Computed values

When SiH2I2/Mo3Si(110) (Si-terminated, Si precoverage 8.9 nm⁻²) (slab cell with a surface area of 1.35 nm²) is calculated with r2SCAN+rVV10//rev-vdW-DF2 (remark: the same calculation in rev-vdW-DF2 missed its lab check on clean surfaces), the adsorption energy (negative if bound) is -0.64 eV.

We ran RPBE on r2SCAN+rVV10 geometries on one Cs atom on free-standing monolayer 1H-WSe2 with a vacancy of one W and all its six Se neighbours (remark: the same calculation in r2SCAN+rVV10 missed its lab check; the empty opening is metastable) and found that its binding energy (at its deepest site, against the free atom, positive if bound) is 2.89 eV, its energy relative to the free atom (at the transition state for passing through) is -1.42 eV, its energy relative to an adatom on the pristine sheet (at its deepest site) is -2.27 eV and its energy relative to an adatom on the pristine sheet (at the transition state for passing through) is -0.79 eV.

When the F_i-Ba_Hf associate in monoclinic hafnium dioxide (charge 0, spin 1/2, about C1 symmetry, nucleus: F with 3 Hf at 2.17 to 2.66 Å, 2 O at 2.27 to 2.37 Å and 1 Ba at 2.40 Å, part of the defect, 3.02 Å from the atom with the most spin) is calculated with PBEsol on HSE06 geometries (remark: a lower, rearranged state exists), the net spin on the atom (in its Voronoi cell) is 0.001 electrons.

We ran PBEsol on rutile TiO2 codoped with 1 Er_Ti and 1 Ta_Ti per 16 f.u. (lowest-energy ordering found, stress-free Cm structure, ideal rutile setting with a ≤ b, clamped single-domain response at 0 K) (remark: the same calculation in r2SCAN+rVV10 missed its lab check; the rutile cell can't hold a distortion that may lower it; functionals disagree on how polar it is; undoped rutile TiO2 comes out much too soft) and found that its lowest principal static permittivity is 202, its middle principal static permittivity is 222 and its highest principal static permittivity is 365.

When a Zr atom (in C6H18N3Zr; bonded to 3 N, and to 2 O of the surface) of the adsorbed product of the step O-Zr(NEtMe)3* + NH3 → O-Zr(NH2)(NEtMe)2* + HNEtMe (earlier: Zr(NEtMe)4 binds at O-H and loses NEtMe as HNEtMe) on low-cristobalite SiO2 (101) facet terminated by single silanols at 4.9/nm² (0.61 nm⁻² coverage) is calculated with HSE06 ΔSCF on r2SCAN+rVV10 geometries (remark: not checked against measurements; the product may have lower forms; less sure for a transition metal in a compound), the core-level Zr 3d5/2 binding-energy shift (relative to Zr bonded to 4 N in gaseous Zr(NEtMe)4) is 1.04 eV.

We ran HSE06 (partly with r2SCAN force constants) + T-matrix and Boltzmann transport on Br replacing As in zinc-blende indium arsenide in F-43m, No. 216 (+2 charge state, 1 × 10²⁰ defects per cm³, excluding phonon scattering by free carriers) (remark: the same calculation in r2SCAN missed its lab check on dopants that give free carriers; the defect's scattering is probably a little low) and found that its mean phonon-defect scattering rate (0.5 THz) is 0.16 ns⁻¹, its mean phonon-defect scattering rate (1 THz) is 5.7 ns⁻¹, its mean phonon-defect scattering rate (1.5 THz) is 43 ns⁻¹ and its mean phonon-defect scattering rate (2 THz) is 42 ns⁻¹.

When a surface Al atom (bonded to 3 O, and to F of the adsorbate; 0.3 Å above the adsorbate-free surface's top heavy atom; one of 3 alike) beside intact adsorbed TiF4 on bare α-Al2O3(0001) (coverage 0.73 per nm²) is calculated with r2SCAN+rVV10 (remark: partly dissociated, with a bond stretched by over 18%), the shortest bond length Al-O is 1.70 Å, the longest bond length Al-O is 1.82 Å and the bond length Al-F (to the adsorbate) is 1.75 Å.

When CH3CH(CH3)OH* dissociation to CH3CH(CH2)OH* and H* on the Mo(110) surface at a Cp precoverage of 2.3 nm⁻² (slab cell with a surface area of 1.75 nm²) is calculated with rev-vdW-DF2, the C-H distance in the transition state (breaking bond) is 1.48 Å, the magnitude of the transition state's imaginary frequency (rigid slab) is 1046 cm-1, the net Bader charge on the adsorbate in the transition state is -0.41 e and the zero-point correction to the forward barrier is -0.17 eV.

We ran rev-vdW-DF2 on the sublimation Mg4(OiPr)4(Me)4(s) → Mg4(OiPr)4(Me)4(g) (molecular crystal in the P2/c structure, primitive cell of 2 formula units) (remark: this method missed its lab check on differences between like compounds) and found that its change in zero-point energy on sublimation is -3.2 kJ/mol.

When AlH3I adsorbed on Al/Cu-terminated θ-CuAl2(101) is calculated with rev-vdW-DF2, the net Bader charge on the adsorbate is -0.77 e, the work function change on adsorption (one adsorbate per 1.41 nm²) is 0.07 eV and the highest harmonic wavenumber of the adsorbate is 1889 cm-1.

When the Si_Al-Hf_Al associate in wurtzite aluminum nitride (charge -1, spin 1/2, about Cs symmetry, nucleus: Al with 4 N at 1.88 to 1.90 Å, 5.5 Å from the atom with the most spin, mean of 2 alike) is calculated with r2SCAN on HSE06 geometries, the quadrupole coupling eQVzz/h of ²⁷Al is 2.36 MHz and the net spin on the atom (in its Voronoi cell) is 0.004 electrons.

When the reaction Si2H6* → SiH3SiH2* + H* on Si-terminated CoSi2(111) precovered with 1.3 iPr-amd per nm² (1.49 nm² cell, iPr-amd: N,N'-diisopropylacetamidinate) is calculated with harmonic transition-state theory on optB88-vdW//rev-vdW-DF2 (remark: the same calculation in rev-vdW-DF2 missed its lab check on clean surfaces' barriers), the log10 of the forward rate constant in s⁻¹ (200 °C) is 4.2, the log10 of the forward rate constant in s⁻¹ (300 °C) is 5.5, the log10 of the forward rate constant in s⁻¹ (400 °C) is 6.4, the log10 of the backward rate constant in s⁻¹ (300 °C, per site at unit coverages) is 1.1 and the log10 of the reaction probability per collision from the gas (300 °C, if the layer doesn't block it) is -5.9.

When Os migration by the vacancy mechanism in NiAl in Pm-3m (on Ni's site, paired with a vacancy of Ni) is calculated with RPBE on r2SCAN geometries (remark: the same calculation in r2SCAN missed its lab check), the activation energy of diffusion at a fixed vacancy concentration is 3.48 eV.

We ran HSE06-D3//r2SCAN+rVV10 on CF2 on GaAs(110) with full OH coverage of the top Ga atoms and full H coverage of the top As atoms (one per atom) (molecular adsorption, coverage 0.74 nm⁻²) (remark: not checked against measurements; the surface is metastable, as it has a lower form; at best metastable, as a reacted form is lower in r2SCAN+rVV10; a bond of the surface opens) and found that its adsorption energy (negative if bound) is -1.03 eV.

We ran ωB97M-V/SMD//B3LYP-D4 on the second transition state in the aqueous oxidation of the Si-Si bond of SiF-Si across the dimer of a nine-atom cage cut from Si(100) and capped with H (a cluster model of silicon) by HO2⁻ (3 further explicit waters, etchant at 1 mol/L, multistep oxidation; at this point: Si-O forms, Si-Si breaks, O-O breaks and H transfer) and found that its Si-Si Wiberg bond order (bond to the leaving group) is 0.60, its intrinsic atomic orbital charge on the central Si is 0.88 e and its intrinsic atomic orbital charge on the leaving Si is -0.06 e.

We ran r2SCAN on HSE06 geometries on the Zn_In-Al_In associate in c-indium sesquioxide (charge 0, spin 1/2, on the In site with 6 O at a mean 2.18 Å and the In site with 6 O at a mean 2.19 Å, about C1 symmetry, nucleus: O with 1 Al at 1.99 Å and 2 In at 2.24 to 2.35 Å, with the most spin) (remark: a lower, rearranged state exists; in a test radical the isotropic part was over 25% off the all-electron value) and found that its isotropic ¹⁷O hyperfine coupling a is -88.7 MHz and its axial ¹⁷O hyperfine coupling b (A∥ = a + 2b) is -107 MHz.